We ran r²SCAN+rVV10 with HSE06 band edges on fcc Cu(100) deposited on anti-Ruddlesden–Popper Ca4Bi2O(001) (remark: this method failed a lab check: a barrier's change between two metals on one substrate) and found that its Schottky barrier to the conduction band is 0.431 eV and its Schottky barrier to the valence band is 0.492 eV.

We ran r²SCAN+rVV10 with HSE06 band edges on P63/mmc C(0001) on I4/mmm BaO2(001), fit 2 (remark: this method failed a lab check: a barrier's change between two metals on one substrate) and found that its Schottky barrier to the conduction band is 2.61 eV and its Schottky barrier to the valence band is 1.25 eV.

We ran r²SCAN+rVV10 with HSE06 band edges on rhombohedral Pt2Te3(0001) deposited on cubic Lu2O3(110) (remark: this method failed a lab check: a barrier's change between two metals on one substrate) and found that its Schottky barrier to the conduction band is 3.73 eV and its Schottky barrier to the valence band is 1.99 eV.

When cubic ThN(111) deposited on rhombohedral Sr2NBr(10-14) is calculated with r²SCAN+rVV10 with HSE06 band edges (remark: this method failed a lab check: a barrier's change between two metals on one substrate), the Schottky barrier to the conduction band is 2.12 eV and the Schottky barrier to the valence band is 0.761 eV.

When monolayer ZrSe2 on 1T-TaS2 is calculated with r²SCAN+rVV10 with HSE06 band edges (remark: this method failed a lab check: a barrier's change between two contacts, against spectra), the Schottky barrier to the conduction band is 0.373 eV and the Schottky barrier to the valence band is 0.670 eV.

We ran r²SCAN+rVV10 with HSE06 band edges on fcc Ag(100) deposited on rhombohedral TlErS2(0001), lattice match 2 (remark: this method failed a lab check: a barrier's change between two metals on one substrate; 4f levels left out) and found that its Schottky barrier to the conduction band is 1.12 eV and its Schottky barrier to the valence band is 0.696 eV.

We ran r²SCAN+rVV10 with HSE06 band edges on monolayer ZrS2 on TaN(100) (remark: the sheet didn't stay whole; this method failed a lab check: a barrier's change between two contacts, against spectra) and found that its Schottky barrier to the conduction band is 0.362 eV and its Schottky barrier to the valence band is 1.62 eV.

When β-Mo2N(101) deposited on cubic GaN(110) is calculated with r²SCAN+rVV10 with HSE06 band edges (remark: this method failed a lab check: a barrier's change between two metals on one substrate), the Schottky barrier to the conduction band is 0.572 eV and the Schottky barrier to the valence band is 2.43 eV.